DFT results

In3AlP2Sb2 (P-4m2, #115)
functional: MACE-MPA-0 (machine-learned potential)
elastic constant C44: 29.79 GPa
Poisson's ratio (Hill average): 0.325
Vickers hardness (empirical estimate): 3.366 GPa
longitudinal speed of sound in a polycrystal: 4.211 km/s
transverse speed of sound in a polycrystal: 2.144 km/s
elastic Debye temperature: 232.9 K

Sc6In2BN (P4/mmm, #123)
functional: SevenNet-0 (machine-learned potential)
elastic constant C44: 13.37 GPa
Poisson's ratio (Hill average): 0.357
longitudinal speed of sound in a polycrystal: 5.061 km/s
transverse speed of sound in a polycrystal: 2.387 km/s
elastic Debye temperature: 298.8 K

InGaPSb (P3m1, #156)
functional: BEEF-vdW
elastic constant C44: 21.69 GPa
Poisson's ratio (Hill average): 0.258
Vickers hardness (empirical estimate): 4.183 GPa
longitudinal speed of sound in a polycrystal: 4.167 km/s
transverse speed of sound in a polycrystal: 2.380 km/s
elastic Debye temperature: 257.4 K

BaCa2Cu2Al2 (R-3m, #166)
functional: MACE-MPA-0 (machine-learned potential)
remark: doubtful: it relaxed to a cell whose proportions differ from the given one's by over 8%
elastic constant C44: 22.57 GPa
Poisson's ratio (Hill average): 0.300
longitudinal speed of sound in a polycrystal: 3.601 km/s
transverse speed of sound in a polycrystal: 1.925 km/s
elastic Debye temperature: 214.0 K

inverse Heusler Ti2FeGa
functional: DFT (PBEsol)
elastic constant C44: 53.17 GPa
Poisson's ratio (Hill average): 0.423

CoAuCuIn3 (P-3m1, #164)
functional: MACE-MPA-0 (machine-learned potential)
elastic constant C44: 30.12 GPa
Poisson's ratio (Hill average): 0.371
longitudinal speed of sound in a polycrystal: 3.342 km/s
transverse speed of sound in a polycrystal: 1.512 km/s
elastic Debye temperature: 186.7 K

SiP (R-3m, #166)
functional: vdW-DF-C09
elastic constant C44: 17.82 GPa
Poisson's ratio (Hill average): 0.188

Ti8CuPdZn2 (I4/mmm, #139)
functional: PET-OMAD-S (machine-learned potential)
elastic constant C44: 87.89 GPa
Poisson's ratio (Hill average): 0.350
longitudinal speed of sound in a polycrystal: 5.288 km/s
transverse speed of sound in a polycrystal: 2.539 km/s
elastic Debye temperature: 340.9 K

Cd7MgSeTe7 (R3m, #160)
functional: SevenNet-0 (machine-learned potential)
elastic constant C44: 8.93 GPa
Poisson's ratio (Hill average): 0.367
longitudinal speed of sound in a polycrystal: 3.065 km/s
transverse speed of sound in a polycrystal: 1.405 km/s
elastic Debye temperature: 143.7 K

Y5Cu4Ga (P4/mmm, #123)
functional: PET-MAD-S 1.6 (machine-learned potential)
elastic constant C44: 32.19 GPa
Poisson's ratio (Hill average): 0.298
longitudinal speed of sound in a polycrystal: 4.277 km/s
transverse speed of sound in a polycrystal: 2.294 km/s
elastic Debye temperature: 275.8 K

Ni2Cu4Al9 (P-3m1, #164)
functional: PET-OMat-S (machine-learned potential)
elastic constant C44: 59.35 GPa
Poisson's ratio (Hill average): 0.260
longitudinal speed of sound in a polycrystal: 6.532 km/s
transverse speed of sound in a polycrystal: 3.720 km/s
elastic Debye temperature: 505.4 K

Ca4Ti3O10 (I4/mmm)
functional: rigid-ion Morse (force field)
elastic constant C44: 88.60 GPa
Poisson's ratio (Hill average): 0.270
longitudinal speed of sound in a polycrystal: 8.497 km/s
transverse speed of sound in a polycrystal: 4.766 km/s
elastic Debye temperature: 693.0 K